DFT results

amorphous In-Ga-Zn-O (In:Ga:Zn = 2:1:1), O atom (bonded to 1 In and 2 Ga; to 1 In, 2 Ga and 1 Zn without the defect; 2.60 Å from the defect) at interstitial H (charge -1; as a hydroxyl; nearest metals Ga at 2.4 Å, Zn at 2.6 Å, Ga at 2.6 Å, Ga at 2.6 Å and In at 2.9 Å) by HSE06 on r2SCAN geometries (remark: such values missed their lab check; a learned potential made the glass; the structure isn't a minimum in HSE06; metals trap two of the electrons, and in HSE06 such forms are almost never as stable as charge +1; includes a lasting rearrangement of the glass) -> quadrupole coupling C_Q of ¹⁷O 5.87 MHz
Cu substituting for Al at the coincidence interface of Al-terminated θ-CuAl2(001) with Ti(0001), substituting on the most open Al site, one antisite atom per 1.08 nm², matched at 3:15 surface cells, rotated by 15°, Ti strained by 0.1% and -3.6% by r2SCAN (remark: not checked against measurements; an idealized interface, with no sites tried inside the Ti; the partner has distorted; may not be fully relaxed; the host has moments that may be an artifact; the interface was relaxed in a higher electronic state; the antisite atom relaxes over 1 Å off that site) -> segregation energy from a substitutional site in bulk CuAl2 (negative if bound) -0.08 eV
the gas-phase reaction HN(CH3)2 + Si(OH)(OSiH3)3 → H2O + Si(OSiH3)3(N(CH3)2), second reactant: a molecular model of a lone silanol; surface modeled: silica by PW6B95-D3(BJ)//ωB97X-D3(BJ) (remark: not checked against measurements) -> reaction enthalpy at 298 K 39.4 kJ/mol
clean silicon (001) surface with a 2×1 reconstruction, reaction PH3(g) → PH2* + H* (dissociative adsorption; PH2 goes to the Si atom and H to the C atom) at the two atoms of one dimer (bare Si and bare C), slab model with a 2.36 nm² lateral cell by rev-vdW-DF2//r2SCAN+rVV10 (remark: r2SCAN+rVV10 missed its lab check on barriers; the adsorbed state is at another site) -> activation barrier (from the adsorbed state) 0.96 eV